interstitial C close to the interfaces between SiO2 and both polar basal faces of 4H-SiC (model 3), position 0.6 Å inside a-SiO2 from interface 2, SiO2 on the (000-1) C face of 4H-SiC, charge state +2: 1 C + 1 O, charge state -2: 1 C + 1 H + 1 O + 1 Si by DFT-HSE06 (remark: one site in one model) -> total spin moment in charge state 0 0.00 μ_B, shortest bond length of the C atom, to O, charge state 0 1.218 Å, q_IAO(C), charge state 0 0.10 e
inner-site C_N defect in an isolated MoSi2N4 monolayer by DFT-HSE06 (remark: a carrier spreads over the cell; such sites, shapes and spins missed their lab check) -> spin magnetic moment per supercell, charge state 0 1 μ_B, distance from C to the nearest Si atom, charge state q = 0 1.79 Å, net Bader charge of C in the 0 charge state -1.67 e
W on Hf's site near the interface of monoclinic HfO2(001) on amorphous SiO2, site bonded to 7 O atoms, 1.1 Å on the monoclinic HfO2 side of interface 2 by DFT-HSE06 (remark: one site in one model) -> total spin moment in charge state -3 3 μ_B, shortest bond length of the W atom, to O, charge state -3 2.001 Å, q_IAO(W), charge state -3 1.14 e, highest Hirshfeld atomic spin density, on W, q = -3 2.27 μ_B
V_N near the a-Al2O3/a-Si3N4 interface, 3-coordinated site (all Si) in amorphous Si3N4, 5.2 Å away from interface 2 by DFT-HSE06 (remark: one site in one model) -> total spin moment in charge state 0 1 μ_B, smallest Si-Si interatomic distance across the vacant site (charge state 0) 2.63 Å, highest Hirshfeld atomic spin density, on Si, q = 0 0.32 μ_B
an O vacancy with added 2 H near the interface of amorphous HfO2 on amorphous InGa3Zn2O8, 0.7 Å into the amorphous InGa3Zn2O8 from interface 1 by DFT-HSE06 (remark: one site in one model; the passivant doesn't stay bonded at the defect) -> total spin moment in charge state +3 1 μ_B, highest Hirshfeld atomic spin density, on Ga, q = +3 0.34 μ_B
N-decorated V_O near the interface between amorphous Al2O3 and monolayer MoS2, at a depth of 1.5 Å in amorphous Al2O3 from interface 1 by HSE06+D3(BJ) (remark: one site in one model) -> total spin moment in charge state -1 0.00 μ_B, shortest bond length of the N atom, to Al, charge state -1 1.793 Å, q_IAO(N), charge state -1 -1.19 e
Ge dangling bond (backed by two Si and one Ge) with added NH2 near the interface of SiO2 on relaxed Si0.5Ge0.5(001), Si0.5Ge0.5 side of interface 1, d = 0.9 Å by DFT-HSE06 (remark: one site in one model; the passivant also bonds to other atoms; its rebonding leaves an atom further out short of a bond) -> total spin moment in charge state +1 1 μ_B, highest Hirshfeld atomic spin density, on Ge, q = +1 0.53 μ_B
O vacancy near the interface of SiO2 on Si-strained Si0.75Ge0.25(110), 2-coordinated site (all Si) in amorphous SiO2, 0.3 Å away from interface 1 by DFT-HSE06 (remark: one site in one model) -> total spin moment in charge state -2 0.00 μ_B, smallest Si-Si interatomic distance across the vacant site (charge state -2) 3.82 Å
substitutional N on an O site near the amorphous Al2O3/amorphous InGaZnO4 interface, 2-coordinated site (all Al) in amorphous Al2O3, 2.6 Å away from interface 2 by DFT-HSE06 (remark: one site in one model; its depth differs with its charge) -> total spin moment in charge state +2 1 μ_B, shortest bond length of the N atom, to O, charge state +2 1.406 Å, q_IAO(N), charge state +2 -0.29 e, highest Hirshfeld atomic spin density, on N, q = +2 0.69 μ_B
V_O near the a-La2O3/a-HfO2 interface, mixed Hf/La coordination (2 Hf, 2 La), 0.5 Å inside a-HfO2 from interface 1 by DFT-HSE06 (remark: one site in one model) -> total spin moment in charge state 0 0.00 μ_B, smallest Hf-Hf interatomic distance across the vacant site (charge state 0) 3.34 Å
Ga dangling bond (backed by three N) after S addition, near the interface of Si3N4 on the polar faces of GaN, at a depth of 0.6 Å in GaN, measured from interface 1 between its Ga face (0001) and Si3N4 by DFT-HSE06 (remark: one site in one model; the passivant also bonds to other atoms) -> total spin moment in charge state +3 0.00 μ_B, shortest bond length of the S atom, to N, charge state +3 1.625 Å, q_IAO(S), charge state +3 0.79 e
a Ga vacancy near the interface of SiO2 on GaN(1-100), 4.3 Å into the GaN from interface 2, at a site bonded to 4 N by DFT-HSE06 (remark: one site in one model; the defect moves or rebonds away from this site) -> total spin moment in charge state +2 1 μ_B, smallest N-N interatomic distance across the vacant site (charge state +2) 1.12 Å, highest Hirshfeld atomic spin density, on Ga, q = +2 0.22 μ_B
one O atom on free-standing graphene with a trivacancy, where it lands by RPBE-D3(0) on r2SCAN+rVV10 geometries (remark: bonds of the sheet break open; an electronic state is unsure; the spin state depends on the k-mesh) -> total magnetization 2 μ_B
substitutional B on the Si site with added H near the HfO2/Si(001) interface, depth 3.1 Å in the Si, upper (001) face against HfO2, interface 1 by DFT-HSE06 (remark: one site in one model) -> total spin moment in charge state -1 1 μ_B, highest Hirshfeld atomic spin density, on Si, q = -1 0.22 μ_B
near-interfacial aluminum vacancy in the Al2O3/Al0.25Ga0.75N(0001) system, Al0.25Ga0.75N side of interface 1, the Ga-face (0001) of Al0.25Ga0.75N facing Al2O3, 3.4 Å in, 4 N neighbours by DFT-HSE06 (remark: one site in one model; a broken-symmetry spin state) -> total spin moment in charge state +1 0.00 μ_B, smallest N-N interatomic distance across the vacant site (charge state +1) 3.60 Å, highest Hirshfeld atomic spin density, on N, q = +1 -0.80 μ_B
Si dangling bond (backed by three O) with Sb in place of the Si near the interface of SiO2 on Si(110), at a depth of 4.3 Å in amorphous SiO2 from interface 2 by DFT-HSE06 (remark: one site in one model) -> total spin moment in charge state 0 0.00 μ_B, shortest bond length of the Sb atom, to O, charge state 0 1.906 Å, q_IAO(Sb), charge state 0 1.58 e
missing W atom near the interface between an amorphous HfO2 overlayer and monolayer WS2, 3.1 Å from interface 2 on the monolayer WS2 side, 6-fold S-coordinated site by HSE06+D3(BJ) (remark: one site in one model) -> total spin moment in charge state +3 1 μ_B, smallest S-S interatomic distance across the vacant site (charge state +3) 2.91 Å, highest Hirshfeld atomic spin density, on S, q = +3 0.48 μ_B
Zn on Si's site near the interface of amorphous SiO2 on amorphous InGaZnO4, 2.3 Å into the amorphous SiO2 from interface 1, at a site bonded to 4 O by DFT-HSE06 (remark: one site in one model) -> total spin moment in charge state +1 1 μ_B, shortest bond length of the Zn atom, to O, charge state +1 1.734 Å, q_IAO(Zn), charge state +1 1.50 e, highest Hirshfeld atomic spin density, on O, q = +1 0.48 μ_B
interstitial O near the interface of amorphous ZrO2 on amorphous Al2O3, 0.9 Å into the amorphous Al2O3 from interface 1, bonded to 2 Al + 1 Zr at charge +2, bonded to 3 Al at charge -2 by DFT-HSE06 (remark: one site in one model; the defect moves or rebonds away from this site) -> total spin moment in charge state +2 0.00 μ_B, shortest bond length of the O atom, to Al, charge state +2 1.747 Å, q_IAO(O), charge state +2 -0.83 e
Ga dangling bond (backed by three N) with added SH near the interface of Al2SiO5 on GaN(0001), at a depth of 0.8 Å in GaN, measured from interface 1 between its Ga face (0001) and Al2SiO5 by DFT-HSE06 (remark: one site in one model; the passivant also bonds to other atoms; its depth differs with its charge) -> total spin moment in charge state 0 0.00 μ_B
O interstitial near the Al2O3–Ge(001) interface, 0.6 Å into the Ge from interface 2, the lower (001) face of Ge against Al2O3, bonded to 2 Ge at charge 0, bonded to 1 Al + 2 Ge at charge -2 by DFT-HSE06 (remark: one site in one model) -> total spin moment in charge state 0 0.00 μ_B, shortest bond length of the O atom, to Ge, charge state 0 1.737 Å, q_IAO(O), charge state 0 -0.80 e
an N dangling bond (backed by two Ga and one Al) with added F near the interface of Si3N4 on the polar faces of Al0.25Ga0.75N, 1.1 Å into the Al0.25Ga0.75N from interface 2, the N face, (000-1), of Al0.25Ga0.75N against Si3N4 by DFT-HSE06 (remark: one site in one model) -> total spin moment in charge state +3 1 μ_B, shortest bond length of the F atom, to N, charge state +3 1.441 Å, q_IAO(F), charge state +3 -0.23 e, highest Hirshfeld atomic spin density, on N, q = +3 0.63 μ_B
one Si atom on free-standing pristine graphene, where it lands by RPBE-D3(0) on r2SCAN+rVV10 geometries -> total magnetization 2 μ_B
O vacancy next to 2 substitutional N on 2 neighboring O sites, near the interface of amorphous La2O3 on amorphous SiO2, at a depth of 0.5 Å in amorphous La2O3 from interface 1 by DFT-HSE06 (remark: one site in one model) -> total spin moment in charge state -2 0.00 μ_B